Simulation summary

When K2GeF6 (space group P-3m1) (+1.2% biaxial strain in the (0001) plane) is calculated with DFT (PBEsol), the total (electronic + ionic) dielectric constant is 8.1.
We ran DFT (PBEsol) on rubidium uranate (space group #65) and found that its total (electronic + ionic) dielectric constant is 7.2.
We ran DFT (PBEsol) on CsIn₄I₅ (space group #166) (remark: doubtful) and found that its total (electronic + ionic) dielectric constant is 17.7.
We ran DFT (PBEsol) on Mg₂LaBiO₆ (space group #146) and found that its total (electronic + ionic) dielectric constant is 15.8.
We ran DFT (PBEsol) on NbNO₅ (space group #129) and found that its total (electronic + ionic) dielectric constant is 38.1.
We ran LDA+U on ULa2O6 (space group P-3m1) and found that its total (electronic + ionic) dielectric constant is 19.9.
We ran DFT (PBEsol) on AlAu3O6 (space group P-1) (remark: doubtful: it relaxed to a cell whose proportions differ from the given one's by over 8%) and found that its total (electronic + ionic) dielectric constant is 10.4.
When Cs2UO4 (space group I4/mmm) is calculated with r2SCAN meta-GGA, the total (electronic + ionic) dielectric constant is 11.9.